- Cs2Sb (Pnma): r2SCAN+D3 calculated smallest direct band-gap energy E_g,dir 0.70 eV